r2SCAN+rVV10 run on KIn3S4 (space group Cm) finished: net magnetization = 0.00 μB per atom
r2SCAN+rVV10 run on Ag3FeI6 (space group R-3) finished: E_f = -0.24 eV/atom